Computed values

| compound | case | functional | remark | share of the assigned vibration in the band [%] |
|---|---|---|---|---|
| hydroxylated (-111) surface of monoclinic HfO2 with 2.3 terminal OH/nm² and 2.3 bridging OH/nm² | band of the Zr-O stretch of OH bonded to Hf and Zr (mixed with the bend of OH bonded to Hf and Zr; one mode per cell) at the reacting site after the step O-H* + ZrCl4 → O-ZrCl3* + HCl, cell area 1.3 nm² | r²SCAN+rVV10 | the product may have lower forms; less sure, as it couples to atoms that were held | 37 |
| Si0.5Ge0.5(100) with OH on the Si atom and H on the Ge atom of every dimer, alternating sides along the row | band of the bend of OH bonded to Si (mixed with the Si-O stretch of OH bonded to Si; motion of the slab's own bonds; one mode per cell) at the reacting site before the step O-H* + Hf(NMe2)4 → O-Hf(NMe2)3* + HNMe2, cell area 1.2 nm² | r²SCAN+rVV10 | one random arrangement of the alloy | 39 |
| β-Si3N4(0001) with 6.0 NH2 and 6.0 NH per nm² | band of the symmetric Ru-C stretch of CH bonded to two C and Ru (mixed with the skeletal bend at Ru bonded to five C and N; one mode per cell) at the reacting site after the step N-H* + Ru(EtCp)(dmpd) → N-Ru(EtCp)* + Hdmpd (dmpd = 2,4-dimethylpentadienyl), 1.5 nm² cell | r²SCAN+rVV10 | the product may have lower forms; less sure, as it couples to atoms that were held | 31 |
| bare Mo(110) surface | band of the up-and-down vibration of H bonded to three Mo (mixed with the in-plane vibration of H bonded to three Mo; one mode per cell) at the reacting site before the step NMe2* + H* → HNMe2 (earlier: HNMe2 dissociates at a bond to H), cell area 1.1 nm² | r²SCAN+rVV10 | - | 64 |
| α-cristobalite SiO2(101) with 4.9 single silanols per nm² | band of the bend of OH bonded to Hf and Si (mixed with the Si-O stretch of OH bonded to Si; bend of OH bonded to Si; the higher in wavenumber of 2 such; 2 modes per cell) at the reacting site before the step Hf-O-H* + HfCl4 → Hf-O-HfCl3* + HCl (earlier: HfCl4 binds at O-H and loses Cl as HCl, then H2O replaces the grafted group's Cl with OH, releasing HCl (three times)), 1.6 nm² cell | r²SCAN+rVV10 | - | 34 |
| Ru(0001), with a quarter layer of O in hcp hollows (2×2) | band of the bend of CH bonded to two C and Ru (mixed with the C-C stretch of CH bonded to two C and Ru; the 5th highest in wavenumber of 7 such; 2 modes per cell) at the reacting site after the step RuCp2 → Ru(C5H5)* + C5H5*, 1.0 nm² cell | r²SCAN+rVV10 | the product may have lower forms | 52 |
| hydroxylated hexagonal La2O3(0001), with 10.0 OH per nm² | band of the bend of OH bonded to three La (the 3rd highest in wavenumber of 4 such; 3 modes per cell) at the reacting site after the step O-H* + O-HfCl3* → (O)2HfCl2* + HCl (earlier: HfCl4 binds at O-H and loses Cl as HCl), 1.2 nm² cell | r²SCAN+rVV10 | one of several forms of this termination; the product may have lower forms; less sure, as it couples to atoms that were held | 69 |
| otherwise H-terminated Si(001)-2×1 | band of the Si-Ge stretch of GeH3 bonded to Si (mixed with the motion of the slab's own bonds; one mode per cell) at the reacting site after the step Ge2H6(g) → GeH3* + GeH3* (at the two atoms of one dimer (bare Si and bare Sn)), cell area 2.4 nm² | r²SCAN+rVV10 | the product may have lower forms; less sure, as it couples to atoms that were held | 54 |
| a-InGaZnO4 with 6.9 surface OH sites per nm² | band of the bend of OH bonded to Ga and In (mixed with the bend of OH bonded to two Zn; the 3rd highest in wavenumber of 3 such; 2 modes per cell) at the reacting site before the step O-H* + O-SiH2(NEt2)* → (O)2SiH2* + HNEt2 (earlier: SiH2(NEt2)2 binds at O-H and loses NEt2 as HNEt2), cell area 1.2 nm² | r²SCAN+rVV10 | one small patch, and a learned potential made the glass | 71 |
| bare Rh(111) surface | band of the up-and-down vibration of H bonded to three Rh (one mode per cell) at the reacting site before the step NMe2* + H* → HNMe2 (earlier: HNMe2 dissociates at a bond to H), cell area 1.0 nm² | r²SCAN+rVV10 | - | 79 |
| AlN(0001) with NH2 and NH3 coadsorbed in a 3:1 ratio and occupying all top-layer Al sites | band of the wag of NH2 bonded to Al (mixed with the torsion of NH3 bonded to Al; torsion of NH2 bonded to Al; the 4th highest in wavenumber of 4 such; 2 modes per cell), cell area 1.0 nm² | r²SCAN+rVV10 | the slab has an unscreened polarization field | 47 |
| bare Ir(111) | band of the twist of CH2 bonded to C and Ir (mixed with the bend of CH bonded to two C, Ir and Pt; one mode per cell) at the reacting site after the step Pt(MeCp)Me3 → C9H15Pt* + H* (Pt(MeCp)Me3 dissociates at a C-H bond of the ring's methyl), 1.0 nm² cell | r²SCAN+rVV10 | the product may have lower forms | 29 |